{"compound": "V2Ir3Al", "space_group": "P4/mmm", "method": "r²SCAN+SOC", "enthalpy of formation [eV/atom]": -0.70}
{"compound": "Ti₃Ir₃Si₂Ge", "space_group": "P-6", "method": "PET-MAD-S 1.6 (machine-learned potential)", "enthalpy of formation [eV/atom]": -0.99}
{"compound": "Al₂S₂Se", "space_group": "C2/m", "system": "two-dimensional (2D) nanosheet, 1 layer thick", "method": "rVV10", "enthalpy of formation [eV/atom]": -0.95}
{"compound": "Mg₂La₄IrRh₅Ga₈", "space_group": "Fmm2", "method": "DFT (PBEsol)", "enthalpy of formation [eV/atom]": -0.66}
{"compound": "V₃CoNi₂Si₃", "space_group": "P3m1", "method": "r²SCAN+rVV10", "enthalpy of formation [eV/atom]": -0.08}
{"compound": "Mo₂Ga₂C", "space_group": "P6₃/mmc", "method": "r²SCAN+rVV10", "enthalpy of formation [eV/atom]": -0.17}
{"compound": "PtPdSi₄", "space_group": "R-3m", "method": "HSE06 hybrid DFT", "remark": "doubtful: it includes the strain energy of another functional's geometry", "enthalpy of formation [eV/atom]": -0.35}
{"compound": "Ag2Ga2SO3", "space_group": "C2", "method": "HSE06 hybrid DFT", "enthalpy of formation [eV/atom]": -1.10}
{"compound": "ordered Mg₀.₅Cd₀.₅Te", "space_group": "Cm", "method": "HSE06 hybrid DFT", "enthalpy of formation [eV/atom]": -0.82}
{"compound": "ZrPt2Se5Te", "space_group": "Cm", "system": "sheet, 1 layer", "method": "r²SCAN+D3(BJ)", "enthalpy of formation [eV/atom]": -0.61}
{"compound": "ordered InAs₀.₅Sb₀.₅", "space_group": "C2/m", "method": "MS-PBEl", "remark": "doubtful: it includes the strain energy of another functional's geometry", "enthalpy of formation [eV/atom]": -0.01}
{"compound": "In₅GaNP₄As", "space_group": "R3", "method": "PET-OMAD-S (machine-learned potential)", "enthalpy of formation [eV/atom]": -0.17}
{"compound": "TiMnIrGe", "space_group": "F-43m", "method": "DFT (PBEsol)", "enthalpy of formation [eV/atom]": -0.57}
{"compound": "chalcopyrite CuAlSe₂", "method": "DFT (PBEsol)", "enthalpy of formation [eV/atom]": -0.61}
{"compound": "ordered ScZrSe₁.₅S₁.₅", "space_group": "Pm", "method": "HSE06 hybrid DFT", "enthalpy of formation [eV/atom]": -1.80}
{"compound": "La2BiSn3O6Br3", "space_group": "Cm", "method": "r2SCAN meta-GGA", "enthalpy of formation [eV/atom]": -2.15}
{"compound": "IrPtTe6", "space_group": "R-3", "method": "OFR2", "remark": "doubtful: it includes the strain energy of another functional's geometry", "enthalpy of formation [eV/atom]": -0.23}
{"compound": "Co2Pt3Ni", "space_group": "P4/mmm", "method": "DFT (PBEsol)", "enthalpy of formation [eV/atom]": -0.09}
{"compound": "Ni₉Ga₃B₂C", "space_group": "P-3m1", "method": "r2SCAN meta-GGA", "enthalpy of formation [eV/atom]": -0.15}
{"compound": "Ag₄Bi₃SbO₄S₄", "space_group": "I4mm", "method": "vdW-DF2", "remark": "doubtful: it includes the strain energy of another functional's geometry", "enthalpy of formation [eV/atom]": -0.58}
{"compound": "MgZr₆Sn", "space_group": "P-6m2", "method": "SCAN+rVV10", "enthalpy of formation [eV/atom]": -0.24}
{"compound": "ordered Hf₀.₂₅Ti₀.₇₅C", "space_group": "Cmce", "method": "DFT (PBEsol)", "enthalpy of formation [eV/atom]": -0.41}
{"compound": "BaIr", "space_group": "R-3m", "method": "HSE06 hybrid DFT", "remark": "doubtful: it includes the strain energy of another functional's geometry", "enthalpy of formation [eV/atom]": -0.23}
{"compound": "Ru2Rh3Pt4", "space_group": "C2/m", "method": "DFT (PBEsol)", "enthalpy of formation [eV/atom]": -0.03}
{"compound": "Ni2PdSi4", "space_group": "Cm", "method": "r2SCAN meta-GGA", "enthalpy of formation [eV/atom]": -0.30}
{"compound": "ordered AgIn₀.₅Ga₀.₅Se₀.₅Te₁.₅", "space_group": "P1", "method": "AM05", "enthalpy of formation [eV/atom]": -0.25}
{"compound": "SrPb₄Se₄S", "space_group": "Immm", "method": "r2SCAN meta-GGA", "enthalpy of formation [eV/atom]": -1.02}
{"compound": "Y₃PdAg₂", "space_group": "P-3m1", "method": "r2SCAN meta-GGA", "enthalpy of formation [eV/atom]": -0.52}
{"compound": "Fe5Co6Ge", "space_group": "Immm", "method": "r2SCAN meta-GGA", "enthalpy of formation [eV/atom]": -0.23}
{"compound": "MnGe₂", "space_group": "I4/mcm", "method": "MS0", "remark": "doubtful: it includes the strain energy of another functional's geometry", "enthalpy of formation [eV/atom]": -0.06}
{"compound": "ordered Cs₂AuAs₀.₅P₀.₅", "space_group": "Amm2", "method": "PET-OMat-S+D3(BJ) (machine-learned potential)", "enthalpy of formation [eV/atom]": -0.47}
{"compound": "Ti₃Nb₂Al₂C₃", "space_group": "R3m", "method": "PET-MAD-S 1.6 (machine-learned potential)", "enthalpy of formation [eV/atom]": -0.82}